Calculated properties

Formula & Space group & Case & Theory & Remark & E_form [eV] \\
\hline
Sc5In3N8 & Pmmm & neutral point defect V_Sc (site 2 of 2), 32-atom cell, chemical potentials of the pure elements & MACE-MPA-0 (machine-learned potential) & - & 7.43 \\
Sr2TiRuO6 & Fm-3m & neutral point defect V_Ru, 40-atom cell, chemical potentials of the pure elements & PBEsol & doubtful & 5.05 \\
SrMg11Ni & C2/m & neutral point defect Mg_Ni, 52-atom cell, chemical potentials of the pure elements & LDA & doubtful: it includes the strain energy of another functional's geometry & -0.19 \\
ScHf2Zr4Ti & P4/mmm & neutral Sc-on-Hf antisite (next to 4 Ti and 8 Zr), 32-atom cell, from the pure elements & PET-MAD-S 1.6 (machine-learned potential) & - & 0.05 \\
CsHgAlF6 & P312 & neutral Hg interstitial, 27-atom cell, from the pure elements & SevenNet-l3i5 (machine-learned potential) & - & 0.52 \\
SnGe3 & R3m & neutral point defect Ge_Sn (site 1 of 2), 32-site supercell, μ_Ge at the Ge-rich limit & r²SCAN+SOC & doubtful: it includes the strain energy of another functional's geometry & 0.14 \\
AlPS2Se2 & P222 & neutral point defect V_Al (next to 4 S), 24-atom cell, chemical potentials of the pure elements & MACE-MPA-0 (machine-learned potential) & doubtful: it includes the strain energy of another functional's geometry & 4.59 \\
BaMg4GeSi2 & P4/mmm & neutral point defect Mg_Si, 32-atom cell, chemical potentials of the pure elements & LDA & - & 1.59 \\
In3Se2S & C2/m & neutral point defect Se_S, 36-atom cell, chemical potentials of the pure elements & r²SCAN+D3(BJ) & - & 0.21 \\
MgCd2SeTe2 & P3m1 & neutral point defect V_Te (site 1 of 4), 36-atom cell, chemical potentials of the pure elements & HSE06 & doubtful: it includes the strain energy of another functional's geometry & 3.47 \\
Hf3PtSe8 & C2/m & neutral point defect V_Hf (site 1 of 2), 36-atom cell, chemical potentials of the pure elements & PBEsol & doubtful: it includes the strain energy of another functional's geometry & 6.11 \\
Hg5Zn3Te8 & P1 & neutral point defect V_Te (site 4 of 8), 32-atom cell, chemical potentials of the pure elements & HSE06 & doubtful: it includes the strain energy of another functional's geometry & 1.67 \\
Y3AsS2 & Immm & neutral point defect S_i, 30-atom cell, chemical potentials of the pure elements & r2SCAN & - & 1.13 \\
Y4PtAu3 & Pmm2 & neutral Pt vacancy, 32-atom cell, from the pure elements & PBEsol & - & 2.70 \\
TaNb2N3 & P-3m1 & neutral point defect V_N (site 1 of 4), 48-atom cell, chemical potentials of the pure elements & PET-OMAD-S (machine-learned potential) & - & 2.29 \\
SrAg3Ga2 & P-1 & neutral C interstitial, 24-atom cell, from the pure elements & HSE06 & doubtful: it includes the strain energy of another functional's geometry & 3.09 \\
AgGaTe2 & R3m & neutral point defect V_Ga, 28-atom cell, chemical potentials of the pure elements & MACE-MPA-0 (machine-learned potential) & - & 0.85 \\
Sc3Au2CuZn3 & P31m & neutral H interstitial, 27-atom cell, from the pure elements & PBEsol & - & -0.20 \\
SrCuF4 & I4/mcm & neutral point defect V_Cu, 24-atom cell, chemical potentials of the pure elements & r²SCAN+rVV10 & - & 5.12 \\
InGa3AsSb3 & Cm & neutral point defect V_Sb (next to 5 Ga and 2 Sb), 32-atom cell, chemical potentials of the pure elements & LDA & doubtful: it includes the strain energy of another functional's geometry & 0.87 \\
NbMoSe4 & - & neutral point defect V_Mo in a sheet, 36-atom cell, chemical potentials of the pure elements & optB88-vdW & doubtful: it includes the strain energy of another functional's geometry & 4.11 \\
Ti3C2O & C2/m & neutral point defect V_Ti (site 1 of 2), 36-atom cell, chemical potentials of the pure elements & BEEF-vdW & doubtful: it includes the strain energy of another functional's geometry & 4.38 \\
Mg3MnN3 & P3 & neutral point defect Mn_Mg, 42-atom cell, chemical potentials of the pure elements & HSE06 & doubtful: it includes the strain energy of another functional's geometry & 0.92 \\
SrMg3SnN4 & Cm & neutral point defect V_Mg (site 3 of 3), 27-atom cell, chemical potentials of the pure elements & SevenNet-0 (machine-learned potential) & - & 4.66 \\
Sc3Pd2Zn3 & P-62m & neutral Zn interstitial, 24-atom cell, from the pure elements & HSE06 & doubtful: it includes the strain energy of another functional's geometry & -0.42 \\
RuIr6Ni & P4/mmm & neutral point defect Ir_Ni, 32-atom cell, chemical potentials of the pure elements & PET-OMat-S (machine-learned potential) & - & -0.20 \\
HfZrS4 & C2/c & neutral point defect V_Zr, 36-atom cell, chemical potentials of the pure elements & PET-OMat-S+D3(BJ) (machine-learned potential) & - & 8.16 \\
In8N5As3 & P3m1 & neutral point defect V_N (site 1 of 5), 48-atom cell, chemical potentials of the pure elements & r²SCAN+SOC & - & 0.49 \\
LaZnAl & C2/m & neutral point defect Zn_Al, 24-atom cell, chemical potentials of the pure elements & PBEsol & - & 0.20 \\
BaPbHgO2Br2 & Cm & neutral point defect Br_Pb, 28-atom cell, chemical potentials of the pure elements & PBEsol & - & 3.60 \\
Rb3KH4 & Pm-3m & neutral point defect V_H (next to 6 Rb), 32-atom cell, chemical potentials of the pure elements & WC & - & 1.31 \\
Mg4Pt5Al & P4/mmm & neutral Mg-on-Pt antisite (site 1 of 3), 40-atom cell, from the pure elements & PET-OMat-S (machine-learned potential) & - & 1.59 \\